Computed values

At the SevenNet-0 (machine-learned potential) level, FeIr₃Ga₂ (#123) (remark: without LO-TO splitting) shows a top optical phonon of 232 cm⁻¹.